r²SCAN+rVV10 gives the (11-20) surface of Sr$_{2}$P (strontium phosphide) [R-3m, no. 166] (6.7 Å film) an E$_{surf}$ of 0.71 J/m2.

PBEsol predicts that the α-TiPd (100) surface (13.6 Å film) has an E$_{surf}$ of 1.99 J/m2.

HSE06 predicts that the (101) surface of Mg-Al-Sn compound Mg$_{4}$AlSn [P4/mmm, no. 123] (11.6 Å film) (remark: doubtful: it includes the strain energy of another functional's geometry) has an E$_{surf}$ of 0.56 J/m2.

r2SCAN gives the BaAuSbTe$_{3}$ (010) surface [P2$_{1}$/m, no. 11] (4.4 Å film) an E$_{surf}$ of 0.26 J/m2.

r²SCAN+D3(BJ) predicts that the (100) surface of AuAsO4 [I-4] (6.0 Å film) has an E$_{surf}$ of 0.60 J/m2.

PBEsol gives the (001) surface of Nb-Mo-Co compound Nb$_{6}$Mo$_{5}$Co [Immm, no. 71] (13.5 Å film) an E$_{surf}$ of 2.96 J/m2.

vdW-DF3-opt2 predicts that the (110) surface of Ca-Mg-Ag-Ga compound CaMgAgGa [F-43m, no. 216] (9.8 Å film) (remark: doubtful: it includes the strain energy of another functional's geometry) has an E$_{surf}$ of 0.82 J/m2.

PET-OMat-S (machine-learned potential) gives the (110) surface of V-W compound V$_{3}$W [Fm-3m, no. 225] (8.5 Å film) an E$_{surf}$ of 2.55 J/m2.

HSE06 gives the (110) surface of Mg-Rh-Zn compound MgRh$_{5}$Zn$_{4}$ [P4/mmm, no. 123] (6.4 Å film) (remark: doubtful: it includes the strain energy of another functional's geometry) an E$_{surf}$ of 1.82 J/m2.

PBEsol+U predicts that the (010) surface of SrCuInS$_{3}$ (strontium copper indium sulfide) [P2$_{1}$/m, no. 11] (7.8 Å film) (remark: doubtful: it includes the strain energy of another functional's geometry) has an E$_{surf}$ of 0.55 J/m2.

HSE06 predicts that the (11-20) surface of Mg-Ga compound Mg$_{3}$Ga [P-6m2, no. 187] (7.9 Å film) (remark: doubtful: it includes the strain energy of another functional's geometry) has an E$_{surf}$ of 0.67 J/m2.

r2SCAN gives the (100) surface of PtGaSi (platinum gallium silicide) [P4/nmm, no. 129] (10.3 Å film) an E$_{surf}$ of 1.22 J/m2.

rev-vdW-DF2 gives the (111) surface of Mo-Zn compound MoZn$_{3}$ [Pm-3m, no. 221] (8.8 Å film) (remark: doubtful: it includes the strain energy of another functional's geometry) an E$_{surf}$ of 1.97 J/m2.

HSEsol+SOC gives the indium(I) selenide (0001) surface [P6$_{3}$/mmc, no. 194] (11.3 Å film) (remark: doubtful: it includes the strain energy of another functional's geometry) an E$_{surf}$ of 0.27 J/m2.

BEEF-vdW predicts that the (110) surface of La2RhSn4 [Amm2] (6.5 Å film) (remark: doubtful: it includes the strain energy of another functional's geometry) has an E$_{surf}$ of 0.76 J/m2.

HSE06 predicts that the cubic cerium dioxide (111) surface (6.2 Å film) has an E$_{surf}$ of 0.78 J/m2. Experiment gives CeO2 (Fm-3m) a mean surface energy of 1.16 J/m² (surface enthalpy, anhydrous surface, averaged over facets, calorimetry on nanoparticles).

SevenNet-0 (machine-learned potential) gives the (110) surface of Rb2PdF3Br [Amm2] (5.4 Å film) (remark: doubtful: the cells may differ in a second way, such as a distortion that only some of them made, so their differences needn't come from the stated change) an E$_{surf}$ of 0.22 J/m2.

r²SCAN+D4 gives the (010) surface of RaMg$_{2}$S$_{3}$ (radium magnesium sulfide) [Immm, no. 71] (10.4 Å film) an E$_{surf}$ of 0.56 J/m2.

r²SCAN+rVV10 predicts that the (110) surface of TaNi2Al [Fm-3m] (6.3 Å film) has an E$_{surf}$ of 2.50 J/m2.

BEEF-vdW predicts that the (11-20) surface of Co-Au-Al compound CoAu$_{3}$Al$_{6}$ [P3m1, no. 156] (8.5 Å film) (remark: doubtful: it includes the strain energy of another functional's geometry) has an E$_{surf}$ of 1.06 J/m2.

PBEsol gives the (11-20) surface of GdPtP [P-6m2] (8.2 Å film) an E$_{surf}$ of 1.56 J/m2.

HSE06 predicts that the (110) surface of Ti4Ru5Ga [P4/mmm] (8.6 Å film) (remark: doubtful: it includes the strain energy of another functional's geometry) has an E$_{surf}$ of 2.89 J/m2.

EAM (force field) predicts that the (11-20) surface of Co-Ag compound Co$_{3}$Ag [P-6m2, no. 187] (6.4 Å film) has an E$_{surf}$ of 1.62 J/m2.

r²SCAN+rVV10 gives the (010) surface of ScGaN$_{2}$ (scandium gallium nitride) [C2/m, no. 12] (7.7 Å film) (remark: doubtful: the cell's symmetry or starting geometry may have kept it from a lower structure) an E$_{surf}$ of 2.82 J/m2.

PBEsol predicts that the (11-20) surface of Y$_{2}$PtTe (yttrium platinum telluride) [R-3m, no. 166] (10.2 Å film) has an E$_{surf}$ of 1.06 J/m2.

SG4 predicts that the (100) surface of Zn-In-Ga compound ZnIn$_{5}$Ga$_{4}$ [C2/m, no. 12] (8.4 Å film) (remark: doubtful: it includes the strain energy of another functional's geometry) has an E$_{surf}$ of 0.56 J/m2.

r²SCAN+SOC gives the (110) surface of YPtGa4 [Cmcm] (4.1 Å film) (remark: doubtful: it includes the strain energy of another functional's geometry) an E$_{surf}$ of 1.16 J/m2.

LDA predicts that the (11-20) surface of Fe-Co-Ni compound Fe$_{2}$CoNi [R3m, no. 160] (7.4 Å film) (remark: doubtful: it includes the strain energy of another functional's geometry) has an E$_{surf}$ of 3.30 J/m2.

SevenNet-0 (machine-learned potential) gives the Ca$_{6}$O$_{5}$F (010) surface [C2/m, no. 12] (5.1 Å film) an E$_{surf}$ of 1.24 J/m2.

HSE06 predicts that the (100) surface of Ta-Mn compound Ta$_{4}$Mn [I4/m, no. 87] (10.8 Å film) (remark: doubtful: it includes the strain energy of another functional's geometry) has an E$_{surf}$ of 3.23 J/m2.

r2SCAN gives the δ′-dititanium nitride (101) surface (14.9 Å film) an E$_{surf}$ of 2.62 J/m2.

PBEsol predicts that the (10-10) surface of Sc-Pt-Sn compound Sc$_{3}$Pt$_{2}$Sn$_{3}$ [P-62m, no. 189] (12.8 Å film) has an E$_{surf}$ of 1.50 J/m2.